| Formula | Symmetry | System | Theory | Remark | Result |
|---|---|---|---|---|---|
| CrPd3Au | C2/c | - | r²SCAN | not the ground state | electronic DOS in a window of about ±0.2 eV centered on the Fermi energy 1.011 states/eV per atom; spin polarization P close to the Fermi level 59.26 %; largest atomic spin magnetic moment 3.575 μ_B |
| Ni2CuIn | I-4m2 | (100) surface, 7.5 Å film | PBEsol | doubtful | electronic DOS in a window of about ±0.2 eV centered on the Fermi energy 0.817 states/eV per atom |
| UBC | Cmcm | (100) surface, 9.0 Å film | PBEsol | - | electronic DOS in a window of about ±0.2 eV centered on the Fermi energy 1.261 states/eV per atom |
| La₆Sn₃O₂ (101) surface | I4/mmm, No. 139 | 9.5 Å thick film | r2SCAN+D3(BJ) | - | electronic DOS in a window of about ±0.2 eV centered on the Fermi energy 0.792 states/eV per atom |